Computed values

1. PdAuIn$_2$ in P$\bar{3}$m1: DFT-HSE06 (remark: without LO-TO splitting) highest Γ-point phonon frequency 193 cm^-1
2. CuAlSTe in Cc, +2% (001) biaxial strain: DFT-r2SCAN longest Te bond length in the first coordination shell 2.626 Å, out-of-plane strain ε$_⊥$ for the (001) orientation -2.329 %
3. TlPbI$_3$ in R$\bar{3}$: mTASK hole effective mass (harmonic mean over directions) 0.534 m0
4. CaZnLaAg in P4mm: DFT-HSE06 calculated E$_g$ 0.00 eV
5. InGaAlP$_3$ in P6$_3$mc: AM05 (remark: doubtful: it includes the strain energy of another functional's geometry) formation energy -0.35 eV atom⁻¹
6. ordered Mg$_{0.75}$Cd$_{0.25}$Te$_{0.25}$S$_{0.75}$ in R3m, uniaxial ε_[11$\bar{2}$0] = +1%, ε$_⊥$ = 0: DFT-r2SCAN elastic strain energy 0.657 meV atom⁻¹, uniaxial stress (+ tensile, − compressive) 0.810 GPa
7. Zr$_3$TaC$_4$ in Cmmm: optB88-vdW volume per atom 12.6 Å3/atom
8. LiGeP in R3m: DFT-PBEsol K$_0$ 43 GPa